Calculated properties

transition-state theory on ωB97M-V//r²SCAN+rVV10 with a CCSD(T) cluster correction gives the reaction OH* + MeSO3H → O3SMe* + H2O (surface group's replacement) on α-cristobalite SiO$_{2}$(101) with single silanols (one OH per surface Si) at 4.9 per nm² (lateral cell area of 1.63 nm²) (remark: not checked against measurements) a log₁₀ of the rate of crossing the barrier from the gas, per free site, in s⁻¹, at p = 1 Torr and T = 200 °C of 0.0, a log₁₀ of the rate of crossing the barrier from the gas, per free site, in s⁻¹, at p = 1 Torr and T = 300 °C of 0.0, a log₁₀ of the rate of crossing the barrier from the gas, per free site, in s⁻¹, at p = 1 Torr and T = 400 °C of 0.1, a lg(k/s⁻¹), adsorbed state → TS, at 100 °C of -0.5, a lg(k/s⁻¹), adsorbed state → TS, at 200 °C of 2.2 and a lg(k/s⁻¹), adsorbed state → TS, at 300 °C of 4.0.

transition-state theory on HSE06-D3(BJ)//r²SCAN+rVV10 predicts that the etch step (*Si)2GeCl2 + HCl(g) → (*Si)GeCl3 + *SiH (HCl breaking the Ge-Si back bond; once the site has reacted with 1 Cl2) on Si0.5Ge0.5(100)-(2×1), with one Cl on each dimer atom (at a site where one Ge atom starts bonded to Cl at 2.14, Cl at 2.24, Si at 2.37, Si at 2.46 Å, 1.22 nm² cell) (remark: r2SCAN+rVV10 missed its lab check on barriers; includes the strain of a crowded layer; one random arrangement of the alloy) has a log10 of the rate per vacant site in s⁻¹ for barrier crossing from the gas phase, 1 Torr and 25 °C of -19.4, a log10 of the rate per vacant site in s⁻¹ for barrier crossing from the gas phase, 1 Torr and 250 °C of -9.6, a log10 of the rate per vacant site in s⁻¹ for barrier crossing from the gas phase, 1 Torr and 600 °C of -4.3, a log10 of the rate coefficient in s⁻¹ for crossing the activation barrier from the adsorbed state, 25 °C of -13.6 and a log10 of the rate coefficient in s⁻¹ for crossing the activation barrier from the adsorbed state, 250 °C of -2.7.

transition-state theory on RPBE//r²SCAN+rVV10 predicts that the etch step (*Si)2(*SiF)SiF + HF(g) → (*Si)2SiF2 + *SiHF (HF breaking the Si-Si dimer bond; biaxially strained by +2%) on F-terminated Si(100)-(2×1) (one F per dimer atom) (1.23 nm² slab model) (remark: r2SCAN+rVV10 missed its lab check on barriers) has a base-10 logarithm of the reaction rate in s⁻¹ per unoccupied site, starting from the gaseous reactant at 1 Torr and 25 °C of -21.2, a base-10 logarithm of the reaction rate in s⁻¹ per unoccupied site, starting from the gaseous reactant at 1 Torr and 250 °C of -10.7 and a base-10 logarithm of the reaction rate in s⁻¹ per unoccupied site, starting from the gaseous reactant at 1 Torr and 600 °C of -5.1.

transition-state theory on HSE06-D3(BJ)//r²SCAN+rVV10 with a ωB97M-V cluster correction gives the etch step (*Ge)2(*GeH)GeH + HBr(g) → (*Ge)2GeHBr + *GeH2 (HBr breaking the Ge-Ge dimer bond) on H-terminated Ge(100)-(2×1) (one H per dimer atom) (1.28 nm² slab model) (remark: r2SCAN+rVV10 missed its lab check on barriers; a lower path may exist) a base-10 logarithm of the reaction rate in s⁻¹ per unoccupied site, starting from the gaseous reactant at 1 Torr and 25 °C of -17.5, a base-10 logarithm of the reaction rate in s⁻¹ per unoccupied site, starting from the gaseous reactant at 1 Torr and 250 °C of -8.6, a base-10 logarithm of the reaction rate in s⁻¹ per unoccupied site, starting from the gaseous reactant at 1 Torr and 600 °C of -3.8, a log₁₀[k(25 °C)/s⁻¹] for reaction from the adsorbed complex of -10.7 and a log₁₀[k(250 °C)/s⁻¹] for reaction from the adsorbed complex of -0.9.